| Compound | Space group | Case | Theory | Result |
|---|---|---|---|---|
| TaAl₂Si | I4/mmm | - | r2SCAN | average volume per atom 15.1 Å³ per atom |
| RbLiNb2O4 | P-3m1 | - | r2SCAN | elastic shear modulus 98 GPa; modulus of elasticity in tension 243 GPa |
| Ge₄SiS₆ | Cc | - | r²SCAN+D4 | elastic shear modulus 7 GPa; modulus of elasticity in tension 20 GPa |
| CaAu(BF₄)F₆ | P3 | - | optB88-vdW | energy barrier for interlayer sliding 1.08 meV Å⁻²; interlayer slip barrier (harder-to-shear interface if there are two) 1.08 meV Å⁻² |
| W4Ni2Rh3Ir7 | P-4m2 | (113) surface, no spin | r2SCAN | E_surf 2.76 J/m² |
| TaZnGa₂ | Cmmm | - | PBEsol | average volume per atom 15.4 Å³ per atom |
| BaPtAl | R-3m | (0001) facet | r²SCAN+rVV10 | E_surf 0.29 J/m² |
| BaV10O15 | Cmce | - | r²SCAN+U | incompressibility 175 GPa |